DFT results

compound  case  method  remark  segregation energy from its most stable site in bulk Mo (negative if bound) (most stable site) [eV]
O at the Σ7 (321)[-111] symmetric tilt grain boundary in bcc Mo  1.08 solute atoms per nm²  RPBE  the same calculation in r2SCAN missed its lab check  -2.23